First-principles data

Within PBEsol, oxygen impurity at the (20-21)[1-210] symmetric tilt boundary in hexagonal close-packed ruthenium (area per solute atom of 0.72 nm²) (remark: only its sign in r2SCAN was checked against measurements) is found to have an effect of solute on work of separation, per solute atom, Rice-Wang (positive = cohesion-enhancing, negative = embrittling), ground-state solute site on either fracture surface of -3.08 eV.
Ti solute atom in the [001]-tilt Σ5 (310) symmetric grain boundary of bcc Mo (area per solute atom of 0.78 nm²) was studied in r2SCAN (remark: only its sign was checked against measurements), where its effect of solute on work of separation, per solute atom, Rice-Wang (positive = cohesion-enhancing, negative = embrittling), ground-state solute site on either fracture surface equals -0.43 eV and its areal change in separation energy caused by the solute, for the most favorable site on either fracture surface equals -0.09 J/m^2.
Sn at the coincidence interface between Cu(111) and bcc Ta(110) (1 solute per 0.78 nm², 14:10 surface unit cell match, twist angle 10.2°, Ta strain 3.1% and -2.7%) was studied in r2SCAN (remark: this method missed its lab check; an idealized interface, with no sites tried inside the Ta; the conductor would break within itself first), where its free-surface minus interface segregation energy per solute atom (Rice-Wang, negative = embrittling), with the solute on the Ta fracture surface equals -0.79 eV and its change in work of separation per unit area (solute on the Ta fracture surface) equals -0.16 J/m^2.
interstitial O at the coincidence interface of tetragonal MoSi2(110) with Ru(0001) (1 solute per 1.24 nm², 7:19 surface unit cell match, twist angle 4.2°, Ru strain 1.6% and 1.3%) was studied in RPBE (remark: the same calculation in r2SCAN missed its lab check; an idealized interface, with no sites tried inside the Ru; the conductor would break within itself first), where its Δ(2γ_int) per solute atom in the Rice-Wang model, solute on the MoSi₂ fracture surface (negative = embrittling) equals -3.23 eV.
fcc Ir Σ3(112)[1-10] symmetrical tilt grain boundary with Al solute (area per solute atom of 0.72 nm²) was studied in r2SCAN (remark: only its sign was checked against measurements), where its effect of solute on work of separation, per solute atom, Rice-Wang (positive = cohesion-enhancing, negative = embrittling), ground-state solute site on either fracture surface equals -0.57 eV and its areal change in separation energy caused by the solute, for the most favorable site on either fracture surface equals -0.13 J/m^2.
Within PBEsol, interstitial H at the metastable form of the coincidence interface of Al3Sc(111) with N-terminated wurtzite AlN(000-1) (one solute atom per 1.16 nm², with AlN strained 3.2% and 3.2% to fit a 4:13 surface-cell match at 13.9° rotation) (remark: the same calculation in r2SCAN missed its lab check; an idealized interface, with no sites tried inside the AlN; the clean interface may be only metastable; the conductor would break within itself first; the fracture surfaces are metastable; includes a transfer of charge that parted faces wouldn't have) is found to have a Δ(2γ_int) per solute atom in the Rice-Wang model, solute on the AlN fracture surface (negative = embrittling) of -2.01 eV.
Within RPBE, Ta at the coincidence interface of Rh(111) with Al-terminated α-Al2O3(0001) (one solute atom per 0.75 nm², matched at 3:1 surface cells, rotated by 30°, Al2O3 strained by -2.2% and -2.2%) (remark: the same calculation in r2SCAN missed its lab check; an idealized interface, with no sites tried inside the Al2O3; the cell's two interfaces act on each other across the thin layer) is found to have a free-surface minus interface segregation energy per solute atom (Rice-Wang, negative = embrittling), with the solute on the Rh fracture surface of -0.05 eV.
P on a Si site at the Σ5 (310)[001] symmetric tilt grain boundary of CaF2-type CoSi₂ (area per solute atom of 0.89 nm²) was studied in r2SCAN (remark: not checked against measurements; the host has moments that may be an artifact; the fracture surfaces are metastable), where its effect of solute on work of separation, per solute atom, Rice-Wang (positive = cohesion-enhancing, negative = embrittling), ground-state solute site on either fracture surface equals -0.55 eV, its areal change in separation energy caused by the solute, for the most favorable site on either fracture surface equals -0.10 J/m^2 and its surface segregation energy from a substitutional site in bulk CoSi₂, solute at its most stable site on either fracture surface (negative if bound) equals -1.14 eV.
carbon at the coincidence-lattice interface of rhodium (111) with the nitrogen-terminated (0001) face of WC-type TaN (one solute atom per 1.00 nm², with TaN strained 1.5% and 1.5% to fit a 16:13 surface-cell match at 13.9° rotation) was studied in RPBE (remark: the same calculation in r2SCAN missed its lab check; an idealized interface, with no sites tried inside the TaN; the fracture surfaces are metastable), where its Δ(2γ_int) per solute atom in the Rice-Wang model, solute on the TaN fracture surface (negative = embrittling) equals 0.91 eV.
Within PBEsol, Co at the Cu(111)/Ru(0001) coincidence interface (1 solute per 0.72 nm², 13:12 surface unit cell match, twist angle 16.1°, Ru strain -2.7% and -2.7%) (remark: the same calculation in r2SCAN missed its lab check; an idealized interface, with no sites tried inside the Ru; the conductor would break within itself first) is found to have a free-surface minus interface segregation energy per solute atom (Rice-Wang, negative = embrittling), with the solute on the Ru fracture surface of 0.89 eV.
Within RPBE, Co substituting for Cu at the (112)[1-10] symmetric tilt grain boundary in θ-CuAl2 (one solute atom per 0.83 nm²) (remark: not checked against measurements; the fracture surfaces are metastable) is found to have an effect of solute on work of separation, per solute atom, Rice-Wang (positive = cohesion-enhancing, negative = embrittling), ground-state solute site on either fracture surface of 0.53 eV.
S replacing Mo at the (112)[1-10] STGB in C11b MoSi₂ (area per solute atom of 0.82 nm²) was studied in r2SCAN (remark: not checked against measurements), where its effect of solute on work of separation, per solute atom, Rice-Wang (positive = cohesion-enhancing, negative = embrittling), ground-state solute site on either fracture surface equals -3.21 eV, its areal change in separation energy caused by the solute, for the most favorable site on either fracture surface equals -0.63 J/m^2 and its surface segregation energy from a substitutional site in bulk MoSi₂, solute at its most stable site on either fracture surface (negative if bound) equals -5.35 eV.
S substituting for Si at the coincidence interface of Pnma NiSi(010) with Ta-terminated WC-type TaN(0001) (one solute atom per 1.42 nm², with TaN strained 3.5% and -3% to fit a 5:19 surface-cell match at 7.4° rotation) was studied in RPBE (remark: the same calculation in r2SCAN missed its lab check; an idealized interface, with no sites tried inside the TaN; the fracture surfaces are metastable; the conductor would break within itself first), where its Δ(2γ_int) per solute atom in the Rice-Wang model, solute on the TaN fracture surface (negative = embrittling) equals -2.77 eV.
silicon substituted for nickel at the coincidence-site-lattice (CSL) interface of NiAl(110) and Ru(0001) (1 solute per 0.93 nm², 8:15 surface unit cell match, twist angle 30°, Ru strain -0.2% and -2.2%) was studied in RPBE (remark: the same calculation in r2SCAN missed its lab check; an idealized interface, with no sites tried inside the Ru; the conductor would break within itself first), where its free-surface minus interface segregation energy per solute atom (Rice-Wang, negative = embrittling), with the solute on the Ru fracture surface equals 0.16 eV.
Ga at the fcc Cu Σ5 (310)[001] symmetric tilt GB (area per solute atom of 0.81 nm²) was studied in r2SCAN (remark: only its sign was checked against measurements), where its effect of solute on work of separation, per solute atom, Rice-Wang (positive = cohesion-enhancing, negative = embrittling), ground-state solute site on either fracture surface equals -0.30 eV and its areal change in separation energy caused by the solute, for the most favorable site on either fracture surface equals -0.06 J/m^2.
P substituting for Si at the coincidence interface of tetragonal MoSi2(110) with Si-terminated 3C-SiC(111) (one solute atom per 0.71 nm², with SiC strained -2% and -2.3% to fit a 4:9 surface-cell match at 0.1° rotation) was studied in RPBE (remark: the same calculation in r2SCAN missed its lab check; an idealized interface, with no sites tried inside the SiC; includes a transfer of charge that parted faces wouldn't have), where its Δ(2γ_int) per solute atom in the Rice-Wang model, solute on the SiC fracture surface (negative = embrittling) equals -1.03 eV.
Cl substituting for Al at the coincidence interface of Al3Sc(111) with Si-terminated 3C-SiC(111) (one solute atom per 1.16 nm², with SiC strained 4.1% and 4.1% to fit a 4:13 surface-cell match at 13.9° rotation) was studied in RPBE (remark: the same calculation in r2SCAN missed its lab check; an idealized interface, with no sites tried inside the SiC; the conductor would break within itself first), where its Δ(2γ_int) per solute atom in the Rice-Wang model, solute on the Al₃Sc fracture surface (negative = embrittling) equals -1.62 eV.
Within PBEsol, B at the Σ7 (321)[-111] STGB of bcc W (area per solute atom of 0.94 nm²) (remark: only its sign in r2SCAN was checked against measurements) is found to have a Rice-Wang embrittlement energy per solute atom, signed negative for embrittlers and positive for cohesion enhancers, solute not redistributed after cleavage of 0.88 eV.
Within PBEsol, Sb substituting for Si at the B20 CoSi(001)/O-terminated α-quartz SiO₂(0001) coincidence interface (one solute atom per 1.54 nm², with SiO₂ strained 2.9% and 1.8% to fit a 8:7 surface-cell match at 0° rotation) (remark: the same calculation in r2SCAN missed its lab check; an idealized interface, with no sites tried inside the SiO2; the partner has distorted; the host has moments that may be an artifact; the interface was relaxed in a higher electronic state; the conductor would break within itself first; the fracture surfaces are metastable; the bare oxygen-rich face may have a lower form) is found to have a Δ(2γ_int) per solute atom in the Rice-Wang model, solute on the CoSi fracture surface (negative = embrittling) of -1.72 eV.
Within RPBE, Bi solute atom in the Σ9 (221)/[1-10] symmetric tilt GB of face-centred cubic Al (area per solute atom of 0.96 nm²) (remark: only its sign in r2SCAN was checked against measurements) is found to have an effect of solute on work of separation, per solute atom, Rice-Wang (positive = cohesion-enhancing, negative = embrittling), ground-state solute site on either fracture surface of -1.55 eV.
Within RPBE, O interstitial at the Σ3 (111)[1-10] symmetric tilt grain boundary in CsCl-type NiAl (area per solute atom of 0.57 nm²) (remark: not checked against measurements) is found to have an effect of solute on work of separation, per solute atom, Rice-Wang (positive = cohesion-enhancing, negative = embrittling), ground-state solute site on either fracture surface of -1.18 eV.
Within RPBE, C at the coincidence interface of Mo(110) with Ta-terminated WC-type TaN(0001) (one solute atom per 1.05 nm², matched at 15:14 surface cells, rotated by 0.4°, TaN strained by 1.4% and -0.7%) (remark: the same calculation in r2SCAN missed its lab check; an idealized interface, with no sites tried inside the TaN) is found to have a free-surface minus interface segregation energy per solute atom (Rice-Wang, negative = embrittling), with the solute on the Mo fracture surface of 0.53 eV.
Within r2SCAN, oxygen segregated at the Ru(0001)∥Ta-terminated WC-type TaN(0001) coincidence interface (one solute atom per 1.01 nm², with TaN strained 2.2% and 2.2% to fit a 16:13 surface-cell match at 13.9° rotation) (remark: this method missed its lab check; an idealized interface, with no sites tried inside the TaN; the host has moments that may be an artifact; the conductor would break within itself first) is found to have a free-surface minus interface segregation energy per solute atom (Rice-Wang, negative = embrittling), with the solute on the Ru fracture surface of -0.45 eV and a change in work of separation per unit area (solute on the Ru fracture surface) of -0.07 J/m^2.
substitutional Al on Si sites at the (110) twin boundary of MnP-type NiSi (area per solute atom of 0.68 nm²) was studied in r2SCAN (remark: not checked against measurements; the fracture surfaces are metastable), where its Rice-Wang embrittlement energy per solute atom, signed negative for embrittlers and positive for cohesion enhancers, solute not redistributed after cleavage equals 0.42 eV, its change in the Griffith work of interfacial separation due to the solute (solute left at the site where cleavage finds it) equals 0.10 J/m^2 and its energy to transfer the solute from a substitutional site in bulk NiSi to the free-surface site where cleavage leaves it equals 0.09 eV.